Simulation summary

compound & symmetry & system & theory & remark & result & measured \\
\hline
Mg2RhAu4 & I4/mmm & neutral point defect Rh_{Au}, cell size N_atoms = 28 & DFT-LDA & - & density of states within about 0.4 eV of the Fermi energy 0.486 states/eV per atom & - \\
Au7Cu2 & P-62m & - & PET-OMAD-S (machine-learned potential) & - & lowest zone-center optical phonon frequency (negative if imaginary) 32.77 cm-1 & - \\
CdHg4SSe4 & Imm2 & - & DFT (PBEsol) & - & bulk modulus B_0 53 GPa & - \\
YScTi2O7 & C2 & point defect N_{O} (site 3 of 4), 4.76% N-doped & r2SCAN meta-GGA & - & lattice parameter along the a axis 6.604 Å; unit cell dimension b 9.075 Å; length of lattice vector c 5.193 Å; doped-site bond distance d_avg, averaged over the 2 nearest neighbours 1.908 Å; atomic volume change ΔΩ/Ω_0 0.150 % & - \\
Cr2RhN & P-6m2 & neutral Rh vacancy, 36-atom cell & DFT (PBEsol) & - & density of states within about 0.4 eV of the Fermi energy 0.949 states/eV per atom & - \\
MgY2Rh & P4/mmm & point defect In_{Mg}, 1 out of 8 & DFT (PBEsol) & - & substitution energy -1.1 eV & - \\
In4GaB2As7 & Imm2 & point defect Ge_{In} (site 2 of 2), 1 out of 8 & BEEF-vdW & - & calculated ε(lowest unoccupied) − ε(highest occupied) 0.000 eV & - \\
KTlPb2Br6 & R3 & point defect Cl_{Br} (site 1 of 2), 1 out of 18 & HSE06 hybrid DFT & - & calculated largest gap near E_F 3.195 eV; calculated ε(lowest unoccupied) − ε(highest occupied) 3.195 eV & - \\
Y3Sc2(001) slab & C2/c & thickness t = 8.3 Å & N12 & - & density of states within about 0.2 eV of the Fermi energy 2.137 states/eV per atom & - \\
NaLi2LaP2 & P-3m1 & - & r2SCAN+SOC & - & volume 19 Å3/atom & - \\
TiPtAu & I4mm & - & HSE06 hybrid DFT & - & calculated energy gap 0.0 eV & - \\
Ni4CuIn & F-43m & neutral point defect H_{i}, cell size N_atoms = 24 & optB88-vdW & not the ground state; doubtful & density of states within about 0.4 eV of the Fermi energy 0.931 states/eV per atom & - \\
Ga8P5Sb3 & Pm & neutral Ga-on-P antisite (site 4 of 5), 32-atom cell, from the pure elements & r2SCAN meta-GGA & doubtful & energy of formation 2.0 eV & - \\
CaCr2HfO6 & R3 & point defect Sn_{Cr} (site 1 of 2), 1 out of 8 & vdW-DF & - & total spin magnetic moment of the cell 4 Bohr magnetons; maximum site-projected spin moment 2.810 Bohr magnetons & - \\
HfZr2TiO8 & Imm2 & (100) surface, 10.1 Å film & r2SCAN meta-GGA & doubtful: a label or description may not fit the structure that was computed & conduction band minimum below the vacuum level 5.1 eV & - \\
V2Rh9Al & P4/mmm & neutral point defect Vac_{V}, relative to the pure elements, supercell of 48 atoms & r2SCAN+D3(BJ)-ATM & doubtful & energy of formation 3.8 eV & - \\
MoSTe & P-6m2 & point defect Bi_{Te}, 1 out of 8 & rVV10 & - & calculated ε(lowest unoccupied) − ε(highest occupied) 0.000 eV & - \\
Fe9Se8 & Fm-3m & - & DFT (PBEsol) & doubtful & heat of formation -0.2 eV per atom & - \\
La3BiO3 & C2/m & point defect S_{O} (site 3 of 3), 8.33% S-doped & HSE06 hybrid DFT & - & calculated largest gap near E_F 0.994 eV; calculated ε(lowest unoccupied) − ε(highest occupied) 0.994 eV & - \\
Eu2PBr & R-3m & - & HSE06 hybrid DFT & doubtful & calculated energy gap 0.3 eV & - \\
Zn2Si33C35 & R3 & dopants on mutually distant sites & r2SCAN meta-GGA & doubtful: the moment doesn't fit the electron count, so bands are partly filled on this k-mesh & total spin magnetic moment of the cell 3.853 Bohr magnetons; maximum site-projected spin moment 0.235 Bohr magnetons & - \\
WPd8(110) slab & I4/mmm & thickness t = 11.6 Å & DFT (PBEsol) & - & workfunction 4.9 eV & - \\
SnSbTe3 & P2_1/m & 2D sheet, 1 ML & rVV10 & - & heat of formation -0.1 eV per atom & - \\
Y2Pd5Si2 & P4/mmm & Ge substituting for Si, 1 in 8 & DFT (PBEsol) & - & substitution energy 0.5 eV & - \\
CdO & Pmmn & neutral point defect V_{Cd} (site 2 of 2), cell size N_atoms = 24 & HSE06 hybrid DFT & doubtful: a hybrid seldom loses a moment, so this one has probably kept a false state from its start & calculated largest gap near E_F 0.671 eV; calculated ε(lowest unoccupied) − ε(highest occupied) 0.244 eV; total spin magnetic moment of the cell 0.000 Bohr magnetons; maximum site-projected spin moment 0.431 Bohr magnetons & undoped CdO (phase not stated): optical gap = 2.1 eV (table mostly from optical gaps) \\
Sr2Zr3O8(110) slab & C2/m & thickness t = 11.2 Å & DFT (PBEsol) & - & ionization energy 5.6 eV & - \\
ZrS & - & (100)-oriented film, thickness ~9 Å, O replacing the outermost S atoms & HSE06 hybrid DFT & - & calculated energy gap 0.0 eV & - \\
Nb3Ru4Al(110) slab & P4/mmm & thickness t = 4.3 Å & DFT (PBEsol) & - & workfunction 4.6 eV & - \\
ordered SrCuSi1.75Ge0.25 & Cm & - & DFT (PBEsol) & - & volumetric mass density 4.832 g cm⁻³; average nearest-neighbor distance 2.586 Å; lattice parameter along the a axis 8.567 Å; unit cell dimension b 8.052 Å; length of lattice vector c 8.969 Å; conventional-cell β 103.9 deg & - \\
NbO2 & P21/c & (001) surface, 10.1 Å film & r2SCAN+rVV10 & - & calculated direct band gap 0.778 eV & - \\
Hf2ZrNbN3 & R3m & (11-20) surface, 6.3 Å film & BEEF-vdW & - & density of states within about 0.2 eV of the Fermi energy 0.589 states/eV per atom & - \\
TiTaMo2Al8 & Imm2 & neutral point defect V_{Al} (next to 8 Al, 2 Mo, 1 Ta and 1 Ti), relative to the pure elements, supercell of 36 atoms & r2SCAN meta-GGA & - & energy of formation 1.4 eV & - \\